Simulation summary

## 4H-carborundum, Ga-on-Si substitution adjacent to a B-on-Si substitution, 4H polytype, charge -1, spin 1/2, on the hexagonal site of Si and the hexagonal site of Si, about C1 symmetry, nucleus: Si with 4 C at 1.89 to 1.90 Å, 1.89 Å from the atom with the most spin
PBEsol on HSE06 geometries results
remark: the isotropic part lacks core polarization
²⁹Si isotropic hf coupling (A_xx + A_yy + A_zz)/3: 13.0 MHz
axial spin-dipolar term b of the ²⁹Si A-tensor (A∥ = a_iso + 2b): -1.17 MHz

## water-induced Si–Si bond scission in the SiF3-SiH2OH cluster model of silicon in aqueous solution, in neat water with 3 additional explicit waters, associative route
ωB97M-V/SMD//B3LYP-D4 results
remark: this method missed its lab check
reactant-complex free energy at 25 °C, referenced to the free reactants: 13.5 kJ mol⁻¹
first transition-state free energy with respect to infinitely separated reactants (silicon–oxygen bond formation and hydrogen transfer, 25 °C): 35.7 kJ mol⁻¹
G_rel of the 1st intermediate (adduct, T = 25 °C, referenced to separated reactants): 8.3 kJ mol⁻¹
ΔG(TS2, Si–Si cleavage) vs. separated reactants at 25 °C: 83.5 kJ mol⁻¹
relative Gibbs energy ΔG of INT2 (bond cleaved, incoming group bound to the central atom, 25 °C, separated reactants as zero): 62.5 kJ mol⁻¹
Gibbs energy ΔG of transition state 3 (involving 2 hydrogen transfers) at 25 °C referenced to the reactants at infinite separation: 82.4 kJ mol⁻¹

## amorphous multicomponent oxide with In, Ga and Zn cations in a mole ratio of 2:1:3, In atom (bonded to 5 O; to 6 O without the defect; 2.43 Å from the defect) at an O vacancy (charge 0; the missing O was bonded to 2 In, 1 Ga and 1 Zn; nearest metals In at 2.3 Å, In at 2.4 Å, Zn at 2.5 Å, Ga at 3.0 Å and Zn at 3.2 Å)
HSE06 on r2SCAN geometries results
remark: such values missed their lab check, which had only other elements; a learned potential made the glass
indium-115 quadrupolar coupling C_Q: 314 MHz

## monoclinic ZrO2 [P21/c], Ti on Zr's site next to a vacancy of O, charge -1, spin 1/2, on the O site with 3 Zr at a mean 2.09 Å, about C1 symmetry
r2SCAN on HSE06 geometries results
spin population summed over all O atoms: 0.07 electrons
spin population summed over all Ti atoms: 1.06 electrons
spin population summed over all Zr atoms: -0.13 electrons

## single zinc adatom at the B-type step edge, with its triangular microfacet, on iridium (111)
transition-state theory on PBEsol with r2SCAN+rVV10's prefactor results
remark: the same calculation in r2SCAN+rVV10 missed its lab check on barriers
Γ_hop per path for step descent at 25 °C: 3.7e+08 s⁻¹
Γ_hop per path for step descent at 100 °C: 2.2e+09 s⁻¹
Γ_hop per path for step descent at 250 °C: 1.6e+10 s⁻¹
Γ_hop per path for step descent at 400 °C: 5e+10 s⁻¹

## W (wolfram) [#229], germanium atoms randomly occupying tungsten lattice sites, concentration of 6.0 per 100 host sites
PBEsol results
typical Ge–Ge NN distance: 3.31 Å
typical nearest-neighbor distance from Ge to W: 2.71 Å
typical W–W NN distance: 2.70 Å

## wurtzite aluminium nitride [#186], Sc-on-Al substitution adjacent to a Be-on-Al substitution, charge 0, spin 1/2, about C1 symmetry, nucleus: N with 4 Al at 1.89 to 1.90 Å, 2.88 Å from the atom with the most spin
HSE06 results
nitrogen-14 hyperfine interaction tensor eigenvalue closest to zero: 1.25 MHz
¹⁴N A-tensor eigenvalue of intermediate magnitude: 1.29 MHz
largest-magnitude principal value of the ¹⁴N hyperfine tensor: 8.85 MHz
core polarisation term of the ¹⁴N isotropic HFCC: -2.36 MHz

## amorphous SiO2 containing one OH for every six silicon atoms (simulated as Si36O75H6), reaction Si-OH + HBr → Si-Br + H2O of one molecule with one Si-OH bond, single site chosen for a low-energy product: bond length 1.62 Å, Si under attack bound to 4 O, departing O bound to 1 H and 1 Si with a bond angle of 118°
PBE0-D3(BJ) on r2SCAN+rVV10 geometries results
remark: barely checked against measurements; the glass is a bond-switching model; probably about 0.2 eV too low, to judge by coupled cluster on molecules
ΔE‡ (relative to the separated gas molecule and glass): 0.72 eV
ΔE‡ relative to the molecule's lowest minimum beside the bond: 1.31 eV